First-principles data

According to SCAN+rVV10, InRuSr₂O₆ (space group Fm3̄m, no. 225) (in the unit cell of Sr₂RuAlO₆) has a magnetic moment per atom of 0.30 μ_B/atom.
At the WC level, YLaSe₄ (space group C2/m, no. 12) shows a calculated E_gap of 1.44 eV.
At the SG4 level, SbAl₃P₄ (space group P3m1, no. 156) shows a volume per atom of 22.3 Å3/atom.
According to r2SCAN, AlAuPt₂ (space group P4/mmm, no. 123) (remark: without LO-TO splitting) has a highest optical phonon frequency at Γ of 198 1/cm.
At the PBEsol+D3 level, I₂BrF (space group C2/m, no. 12) (remark: doubtful: it relaxed to a cell whose proportions differ from the given one's by over 8%) shows an electron effective mass of 0.39 m_0.
At the SevenNet-l3i5 (machine-learned potential) level, AlAg₈ (space group I4/mmm, no. 139) (biaxially strained by +1.5% in the (110) plane) shows an energy relative to the unstrained structure of 1.426 meV atom⁻¹ and an average in-plane normal stress (+ tensile, − compressive) of 0.817 GPa.
According to HSE06, TlNaRb₂I₄ (space group P2/m, no. 10) has a lowest optical phonon frequency at Γ (imaginary shown as negative) of 24.85 1/cm.
According to PBEsol, AlCuAuZr (space group F4̄3m, no. 216) has a heat of formation of -0.46 eV atom⁻¹.
At the AM05 level, NiPtCo₂ (space group I4/mmm, no. 139) (biaxially strained by -2% in the (100) plane) shows a density of electronic states g(E) within roughly 0.2 eV on either side of the Fermi level of 1.193 states/eV per atom, an average Fermi velocity of 2.839 10⁵ m/s, an electron spin polarization in an energy window around E_F of -72.20 % and a maximum atom-resolved spin moment of 1.764 μ_B.
According to PBEsol, Zr₂Cd₃Cs₂S₈ (space group P1̄, no. 2) has a heat of formation of -1.08 eV atom⁻¹.
At the r2SCAN level, Al₂CdBaSi (space group Imm2, no. 44) shows a volume per atom of 23.6 Å3/atom.
At the r2SCAN level, Al₂CuNi (space group R3m, no. 160) shows a density of electronic states g(E) within roughly 0.2 eV on either side of the Fermi level of 0.415 states/eV per atom and an average Fermi velocity of 5.294 10⁵ m/s.